Simulation summary

When the reaction Hf(OCH3)3* + Cl* → Hf vacancy + HfCl(OCH3)3(g) at a top Hf atom (originally bonded to 4 O and 3 Cl) on chlorinated monoclinic HfO2(-111), with 9.2 Cl per nm² (1.31 nm² cell) is calculated with rev-vdW-DF2//r²SCAN+rVV10 (remark: not checked against measurements; includes the strain of a crowded layer; may include a rearrangement of the surface), the E_des(etch product) is 2.70 eV.